Simulation summary

When Li5AgHg3Sb4 (P-43m) (pair: Ag Hg) is calculated with PET-MAD, in a cluster expansion on structures that the potential relaxed and DFT didn't (remark: or higher), the temperature of full disorder by a learned potential's cluster expansion is 4000 K.